Calculated properties

G0W0 from r²SCAN predicts that orthorhombic K$_{2}$ZrSiO$_{5}$ in Pnma has a theoretical E$_{g}$,dir − E$_{g}$ (G0W0, no excitonic effects) of 0.00 eV.
G0W0 from r²SCAN gives CsBr2 in I4/mmm a theoretical E$_{g}$,dir − E$_{g}$ (G0W0, no excitonic effects) of 0.05 eV.
G0W0 from r²SCAN gives KLiP2O6 in C2 a theoretical E$_{g}$,dir − E$_{g}$ (G0W0, no excitonic effects) of 0.16 eV.
G0W0 from r²SCAN predicts that KCaBr3 in Pm-3m has a theoretical E$_{g}$,dir − E$_{g}$ (G0W0, no excitonic effects) of 0.32 eV.